c-elemental silicon, Na_i-Pt_Si pair, total magnetic moment 1 μB for q = +2 and 0 μB for q = +1 by HISS (remark: the spin is unsure; the pair isn't bound at some charges) → total mass-weighted distortion ΔQ (+2/+1) 2.67 amu^½ Å, maximum displacement of any atom between the q = +2 and q = +1 geometries 0.17 Å
first intermediate along the Si–N bond-breaking pathway for Si(NHSiH3)2F-NHSiH3 (SiN_x cluster model) + HF in water, 3 further explicit waters, etchant at 1 mol/L, associative path; at this point: adduct by ωB97M-V/SMD//B3LYP-D4 → WBI of the Si–N bond to the leaving group 0.71, net atomic charge of the silicon centre from intrinsic atomic orbitals 1.82 e, IAO charge q(N) of the leaving atom -1.16 e
amorphous oxide of In and Ga in the atomic ratio 1:1, O atom (bonded to 1 In and 2 Ga at 1.84 to 2.18 Å), non-defective cell, melt-quench realization 3 by HSE06 on r2SCAN geometries (remark: such values missed their lab check; a learned potential made the glass) → C_Q(¹⁷O) 5.91 MHz
p(2×1)-O/Mo(110) (0.5 ML, threefold hollow), N atom (bonded to 2 C, and to 2 Mo of the surface) of intact adsorbed pyridine, surface coverage 0.89 nm⁻² by r2SCAN+rVV10 → N–C bond length 1.35 Å, shortest N(adsorbate)–Mo(surface) bond length 2.34 Å, maximum bond length r_max(N–Mo_surf) 2.57 Å, perpendicular height above the outermost heavy atom of the adsorbate-free substrate 1.0 Å
V_O defect in the interface region of a-SiO2 on a-InGaZnO4, interface model 2, 1.8 Å into the amorphous SiO2 from interface 1, total charge 0, reaction: among the atoms of Si-Si + H2S, a step that breaks In-O, In-O, In-O, Zn-O, O-H, Si-S and S-H and forms Ga-O, In-O, In-O, In-O, In-O, In-S, Zn-S, Zn-O, O-H, Si-S and Si-H by RPBE (remark: one path at one site in one model; may include a change elsewhere in the stack; not checked against measurements) → energy of the final state with respect to the neutral site plus free H2S -1.29 eV
Ni(CO)4(ads) on (Al,Ni)-terminated NiAl(110) (Ni precoverage = 22.4 atoms/nm²), A = 0.94 nm² by optB88-vdW//rev-vdW-DF2 (remark: the same calculation in rev-vdW-DF2 missed its lab check on clean surfaces; the surface itself rearranges; an adsorbed state may be short-lived; it may split as it lands; it binds differently on the clean surface) → adsorption energy difference from the bare surface (positive if weaker) -2.15 eV
amorphous In-Ga-Zn oxide (In:Ga:Zn = 1:1:2), Ga atom (bonded to 4 O; 2.59 Å from the defect) at an O vacancy holding two H (charge +2; as one H on metal and a hydroxyl; the missing O was bonded to 1 In, 1 Ga and 2 Zn; nearest metals In at 2.0 Å, Zn at 2.2 Å, Zn at 2.4 Å, Ga at 2.6 Å and Zn at 3.5 Å) by LAK on r2SCAN geometries (remark: such values missed their lab check; a learned potential made the glass; includes a lasting rearrangement of the glass) → ⁷¹Ga QCC (C_Q) 24.7 MHz
TaI5 + SiH3 → TaI4 + SiH3I reaction with all species adsorbed on Si-terminated TaSi2(10-12) by rev-vdW-DF2 (remark: close to its periodic image, so may depend on the cell's size; the barrier may be far too high, as the path may not begin at the reactant's lowest pose; further bonds break past the saddle) → d(Ta–I) at the transition state for the bond being cleaved 3.69 Å, iodine-silicon distance in the activated complex (bond being formed) 5.10 Å, imaginary frequency of the transition state (magnitude, rigid slab) 38 cm^-1, net QTAIM charge on the adsorbate in the transition state -0.57 e, zero-point energy correction to the forward activation energy -0.01 eV
c-diindium trioxide, Ru_In, charge +2, spin 3/2, on the In site with 6 O at a mean 2.18 Å, about S6 symmetry, nucleus: Ru with 6 O at 1.96 to 1.97 Å, part of the defect and with the most spin by r2SCAN on HSE06 geometries (remark: not checked against measurements) → ¹⁰¹Ru NQCC (eQV_zz/h) 47.2 MHz
gaseous Ge(allyl)Me3⁺, doublet, cation of: (allyl)trimethylgermane by ωB97X-D3(BJ) → minimum Ge–C distance between central atom and ligand 1.927 Å, longest Ge(center)–C(ligand) distance 3.581 Å, minimum C-Ge-C angle 116 degrees, largest ∠C–Ge–C 117 degrees, smallest C-Ge-allyl angle 86 degrees, largest C-Ge-allyl angle 122 degrees
asymmetric 40.5° grain boundary (5 -14 3)/(-5 -13 6) (Σ23) in fcc Au by r2SCAN → excess volume per unit interface area 0.38 Å, smallest distance between two Au atoms 2.68 Å
α-quartz germanium(IV) oxide, Al_Ge, global-minimum configuration found for each charge state by HSEsol (remark: not checked against measurements) → min eig(Pij), elastic dipole tensor, q = -1, EF − E_VBM = 0 (positive for expansion) -0.6 eV, second-largest principal value of the elastic dipole tensor Pij at q = -1 with the Fermi level at the valence band edge (positive sign for expansion) 0.6 eV, elastic dipole tensor, max. principal value (q = -1, EF at VBM, > 0 for expansion) 1.8 eV